compound, symmetry, functional, remark, alloy formation enthalpy from the Pm3̄m parent compounds LaAlO₃ and BiAlO₃ [meV/atom]
La₃BiAl₄O₁₂, Im3̄m, PBEsol, doubtful: the cell and its end members may not have kept one structure, -2.532
LaBiAl₂O₆, P4/mmm, LDA, doubtful: it includes the strain energy of another functional's geometry, -3.616